Computed values

Mg on the W site at the (112)[1-10] symmetric tilt grain boundary in C11b WSi2, 1 solute atom per 0.82 nm² / RPBE (remark: not checked against measurements) / E_seg at the most stable segregation site, relative to a substitutional site in bulk WSi2 (negative if bound): -1.18 eV